| Crystal | System | Theory | Remark | Result |
|---|---|---|---|---|
| the gas-phase insertion Ta(CH3)3Cl2 + SiF2 → Ta(SiF2CH3)(CH3)2Cl2 | - | PW6B95-D3(BJ) on a saddle from the learned potential OrbMol-v2 | not checked against measurements; DFT didn't confirm this saddle | relative electronic energy ΔE of the singlet TS (separated reactants as zero) -21.0 kJ mol⁻¹ |
| gas-phase oxidative addition CuCp + CH4 → CuH(CH3)Cp | - | PW6B95-D3(BJ) on a saddle from the learned potential OrbMol-v2 | not checked against measurements; DFT didn't confirm this saddle | transition-state electronic energy relative to the separated reactants, triplet path 301.6 kJ mol⁻¹ |
| ligand-exchange pathway from RhH(CO)₄ + Zn(C₂H₅)₂ to Rh(C₂H₅)(CO)₄ + ZnH(C₂H₅) in the gas phase | - | PBE0-D3(BJ) on a saddle from the learned potential OrbMol-v2 | not checked against measurements; DFT didn't confirm this saddle | relative electronic energy ΔE of the singlet TS (separated reactants as zero) 218.1 kJ mol⁻¹ |
| gas-phase reaction Ru(C2H5)Cp(CO)2 + SiH3NHSiH3 → Ru(N(SiH3)2)Cp(CO)2 + C2H6 | second reactant: a molecular model of an imide bridge; surface modeled: silicon nitride | ωB97M-V on a saddle from the learned potential OrbMol-v2 | not checked against measurements; DFT didn't confirm this saddle | relative electronic energy of the singlet TS for step 2 of 2 (separated reactants taken as zero) 188.5 kJ mol⁻¹ |
| gas-phase oxygen atom transfer (OAT) reaction of NiCl₂ with N₂O forming NiOCl₂ and N₂ | - | PBE0-D3(BJ) on a saddle from the learned potential OrbMol-v2 | not checked against measurements; DFT didn't confirm this saddle; a far lower saddle may exist | transition-state electronic energy relative to the separated reactants, triplet path 200.1 kJ mol⁻¹ |